Calculated properties

According to PBEsol, Eu2Zn2GeSn (P-6m2) has an E_f of -0.59 eV atom⁻¹.

According to WC, chalcopyrite CuBSe2 (I-42d, No. 122) has a calculated energy gap of 1.36 eV.

At the r2SCAN level, CaMg (Pm-3m, No. 221) shows a density of states N(E) averaged over approximately EF ± 0.2 eV of 0.840 states/eV per atom, an average Fermi velocity of 6.185 10⁵ m/s, a Hill shear modulus of 15.40 GPa, a Young's modulus E in the Hill approximation of 38.71 GPa, a second-order elastic constant C11 of 34.60 GPa and a second-order elastic constant C12 of 22.46 GPa.

According to LDA, NbIrCuAl (P-43m, No. 215) has a calculated energy gap of 0.00 eV.

At the PBEsol level, ordered InP0.2As0.8 (Imm2, No. 44) ((100) plane strained biaxially by +1.5%) shows a volume of 28.0 A^3/atom.

According to HSE06, AlAsS2 (P2/c, No. 13) (remark: doubtful: it includes the strain energy of another functional's geometry) has an E_f of -0.54 eV atom⁻¹.

At the PBEsol level, WMo2Ni2 (I4mm, No. 107) (uniaxial [001] strain of -1.6%) shows a volume of 13.3 A^3/atom.

According to r2SCAN, In3Ga3P2As4 (P3m1, No. 156) has a calculated direct gap Eg,dir of 0.432 eV.

According to LDA, ordered In0.5Ga0.5As (P3m1, No. 156) has a volume of 24.8 A^3/atom.

According to PBEsol, CdHgZn2S4 (I-42m, No. 121) has an electron effective mass m* of 0.11 m_0.

At the PBEsol level, AgZn2GaS2Se2 (Cm) shows an E_f of -0.55 eV atom⁻¹.

At the HSE06 level, KHSe (P21/m, No. 11) (remark: doubtful: it relaxed to a cell whose proportions differ from the given one's by over 8%) shows an electron effective mass m* of 0.35 m_0.